Co₂Ni₂Si₃Ge₅ (Cm), neutral Ge vacancy (next to 2 Co, 2 Ge, 2 Ni and 5 Si), simulation box of 36 atoms by BEEF-vdW => electronic density of states near the Fermi level (within about 0.4 eV) 0.339 states/eV per atom
Ti₂GaN (P6₃/mmc), C on the N site, doped with 25% carbon by optPBE-vdW => electronic density of states near the Fermi level (within about 0.4 eV) 0.453 states/eV per atom
beta′-Mg₉Si₅, Ag on the Mg site (4-fold site), 1/18 substitution by r²SCAN => electronic density of states near the Fermi level (within about 0.4 eV) 0.206 states/eV per atom
Ta₂W₂Mo₃P₇ (P3m1) by GAM (remark: doubtful) => electronic density of states near the Fermi level (within about 0.4 eV) 0.376 states/eV per atom
ZrTi₃Pt₄Si₄ (Pm) by rev-vdW-DF2 => electronic density of states near the Fermi level (within about 0.4 eV) 0.428 states/eV per atom
NbWS2Te2, sheet by r2SCAN+SOC => electronic density of states near the Fermi level (within about 0.4 eV) 0.497 states/eV per atom
PbRu2TiO6 (R3) by PBEsol => electronic density of states near the Fermi level (within about 0.4 eV) 0.591 states/eV per atom, spin polarisation in the vicinity of the Fermi level -32.60 %, largest atomic spin magnetic moment 0.638 μ_B
CoNi₆Sb (P4/mmm) by SOGGA11 => electronic density of states near the Fermi level (within about 0.4 eV) 1.268 states/eV per atom, spin polarisation in the vicinity of the Fermi level -50.26 %, largest atomic spin magnetic moment 1.782 μ_B
Ta2Si (I4/mcm), Mg substituting for Si, 1 in 8 by r2SCAN+SOC => electronic density of states near the Fermi level (within about 0.4 eV) 0.525 states/eV per atom
Y2Ni2Si (C2/m) by PBEsol => electronic density of states near the Fermi level (within about 0.4 eV) 0.704 states/eV per atom
SnGe₁₁ (R3), neutral Sn vacancy, simulation box of 48 atoms by HSE03 => electronic density of states near the Fermi level (within about 0.4 eV) 0.144 states/eV per atom
Hf₄NbC₂N₃ (I4mm), neutral Nb vacancy, simulation box of 50 atoms by r2SCAN+SOC => electronic density of states near the Fermi level (within about 0.4 eV) 0.236 states/eV per atom
PtNiAl3 (P3m1) by r²SCAN => electronic density of states near the Fermi level (within about 0.4 eV) 0.216 states/eV per atom
Hf6NO (P-31c), S substituting for N, 1 in 4 by MVS => electronic density of states near the Fermi level (within about 0.4 eV) 0.439 states/eV per atom
CaPd3Bi (Imma), neutral Pd-on-Bi antisite, 30-atom cell by OFR2 => electronic density of states near the Fermi level (within about 0.4 eV) 0.524 states/eV per atom
YPt₄Ga₂Al (R3̄m), Si on the Al site, 1/4 substitution by r²SCAN => electronic density of states near the Fermi level (within about 0.4 eV) 0.265 states/eV per atom
ScZrRuGa (P4mm) by optPBE-vdW => electronic density of states near the Fermi level (within about 0.4 eV) 0.439 states/eV per atom
Ca₃Cu₄Ga₄ (I4̄2m), Cd on the Ga site, 1/12 substitution by HSE06 => electronic density of states near the Fermi level (within about 0.4 eV) 0.380 states/eV per atom
Ti₄TaN₄ (I4/m), neutral Ti vacancy, simulation box of 36 atoms by HSE06 => electronic density of states near the Fermi level (within about 0.4 eV) 0.328 states/eV per atom
V₂MoNi (P4/mmm) by BEEF-vdW => electronic density of states near the Fermi level (within about 0.4 eV) 1.242 states/eV per atom
barium bismuth oxide (P1̄) by HISS+SOC => electronic density of states near the Fermi level (within about 0.4 eV) 0.001 states/eV per atom
MgTi₅N₆ (C2/m) by LDA => electronic density of states near the Fermi level (within about 0.4 eV) 0.324 states/eV per atom
RuCuAl₄ (I4/mmm) by LDA => electronic density of states near the Fermi level (within about 0.4 eV) 0.474 states/eV per atom
Ba5SnGe2 (Fmmm), Cu substituting for Ge, 1 in 8 by r²SCAN => electronic density of states near the Fermi level (within about 0.4 eV) 0.450 states/eV per atom, spin polarisation in the vicinity of the Fermi level 17.11 %, largest atomic spin magnetic moment 0.034 μ_B